DFT results

Sn₃Zr₃N₈ (R3̄m) by WC → theoretical largest energy gap near the Fermi level 1.651 eV, theoretical E_LUMO − E_HOMO 1.651 eV